Simulation summary

| formula | space group | case | method | remark | result |
|---|---|---|---|---|---|
| Ru2PtCuAl4 | C222 | - | r2SCAN | - | density of states within about 0.2 eV of the Fermi level 0.561 states/eV per atom |
| trigonal Pt3TeSSe4 | P3m1, #156 | +1% isotropic strain within the (0001) plane | MS0 | - | density of states within about 0.2 eV of the Fermi level 0.243 states/eV per atom |
| trigonal Pb2LaS3 | P-3m1, #164 | - | PBEsol | - | density of states within about 0.2 eV of the Fermi level 0.613 states/eV per atom; elastic constant C11 61.49 GPa; elastic constant C12 52.06 GPa; elastic constant C13 42.28 GPa; elastic constant C33 49.08 GPa; elastic constant C44 25.10 GPa |
| tetragonal CaAg5Mg | I-4m2, #119 | - | r2SCAN | - | density of states within about 0.2 eV of the Fermi level 0.375 states/eV per atom |
| cubic ordered Mg0.5Zn0.5La | Fm-3m, #225 | - | WC | - | density of states within about 0.2 eV of the Fermi level 0.909 states/eV per atom; mean Fermi velocity 3.999 10⁵ m/s |
| hexagonal HfNiP | P-6m2, #187 | +2.4% isotropic strain within the (0001) plane | r2SCAN | - | density of states within about 0.2 eV of the Fermi level 0.535 states/eV per atom; mean Fermi velocity 4.267 10⁵ m/s; energy relative to the unstrained cell 19.89 meV/atom; mean in-plane stress, positive in tension 8.962 GPa |
| tetragonal RuPdZn2 | P4/mmm, #123 | - | MS-B86bl | - | density of states within about 0.2 eV of the Fermi level 0.836 states/eV per atom; mean Fermi velocity 3.453 10⁵ m/s |
| Cu3Zn | Pmm2 | - | MS-PBEl | - | density of states within about 0.2 eV of the Fermi level 0.262 states/eV per atom; mean Fermi velocity 9.926 10⁵ m/s |
| orthorhombic PtZn2Cu | Cmmm, #65 | - | LDA | - | density of states within about 0.2 eV of the Fermi level 0.292 states/eV per atom; mean Fermi velocity 8.347 10⁵ m/s |
| hexagonal SrZnSi | P6_3/mmc, #194 | fixed BaZnSi cell | optB86b-vdW | - | density of states within about 0.2 eV of the Fermi level 0.303 states/eV per atom |
| Nb2Ru | I4/mcm | - | PBEsol | - | density of states within about 0.2 eV of the Fermi level 1.067 states/eV per atom; shear modulus (Hill average) 42.45 GPa; Young's modulus (Hill average) 119.5 GPa; elastic constant C11 279.3 GPa; elastic constant C12 201.4 GPa; elastic constant C13 169.8 GPa |
| tetragonal RhNi3Zn4 | P4/mmm, #123 | - | HSE06 | - | density of states within about 0.2 eV of the Fermi level 0.190 states/eV per atom; shear modulus (Hill average) 76.51 GPa; Young's modulus (Hill average) 198.2 GPa; elastic constant C11 288.9 GPa; elastic constant C12 63.36 GPa; elastic constant C13 129.3 GPa |
| rhombohedral CuNiSn4 | R-3m, #166 | - | HISS | - | density of states within about 0.2 eV of the Fermi level 0.279 states/eV per atom |
| hexagonal MgNi2Al | P6_3/mmc, #194 | - | rev-vdW-DF2 | - | density of states within about 0.2 eV of the Fermi level 0.569 states/eV per atom |
| rhombohedral In4NP3 | R3m, #160 | +2% isotropic strain within the (0001) plane | PBEsol | doubtful: the average over energy may be far from the value at the Fermi level itself, and can even change the other way | density of states within about 0.2 eV of the Fermi level 0.058 states/eV per atom |
| cubic NbIr3 | Pm-3m, #221 | pressure: 2 GPa | rSCAN | - | density of states within about 0.2 eV of the Fermi level 0.347 states/eV per atom; mean Fermi velocity 6.556 10⁵ m/s |